Crystal  Symmetry  Case  Functional  Result
IrBi3O7  Cmcm  Cl on the O site (Cl_{O}) (site 2 of 4), site fraction 1/28  r²SCAN  average DOS within approximately ±0.4 eV of the Fermi level 0.336 states/eV per atom
CsTl3Cd2Ti2O8  P-4  -  PBEsol  reciprocal of the direction-averaged inverse hole effective mass 1.335 m₀; Γ-point frequency of the computational cell's topmost phonon branch 745.7 cm⁻¹; 50th-percentile optical transition energy 5.916 eV
TaMoTe4  -  Bi on the Te site (Bi_{Te}) (site 2 of 4) in a sheet, site fraction 1/24  r²SCAN  substitution energy 1.1 eV
SrCaAg4  C2  -  r²SCAN  average DOS within approximately ±0.4 eV of the Fermi level 0.378 states/eV per atom; energy of mixing ΔE_mix (reference states: CaAg2 and SrAg2, both in space group Imma) 5.982 meV/atom